DFT results

Q: What does r2SCAN on HSE06 geometries give for C on Al's site next to Cl on O's site in α-Al2O3 (R-3c) (charge +1, spin 1/2, about C1 symmetry, nucleus: Al with 6 O at 1.85 to 2.17 Å, 2.8 Å from the atom with the most spin)?
A: The ²⁷Al CQ is 6.55 MHz and the integrated spin magnetization in the atom's Voronoi volume is 0.003 electrons.